DFT results

Formula; Case; Method; Remark; ΔE‡ relative to the separated reactants [eV]; Activation energy from the adsorbed state [eV]; Increase in TS energy caused by the inhibitor, relative to the uninhibited surface, each at its best site [eV]
bare copper(111); "reaction Si2Cl6 → Si2Cl5* + Cl* at a full inhibitor layer of aniline (bound by aniline → C6H6N* + ½ H2; 5.4 per nm²), less one molecule per cell,, 1.48 nm² cell"; r2SCAN+rVV10; "not checked against measurements; an unconfirmed saddle; the inhibitors move aside, over an unknown barrier"; 1.86; 2.30; 1.87